First-principles data

Formula & Space group & Case & Functional & Remark & Result \\
\hline
cubic LiZrPt$_{2}$ & Fm-3m & pressure: 2 GPa & PET-OMAD-S (machine-learned potential) & without LO-TO splitting & highest Γ-point phonon frequency 383 cm⁻¹ \\
monoclinic TaNbO$_{5}$ & P2/m & - & MS2 & - & volume 12.5 Å³ per atom \\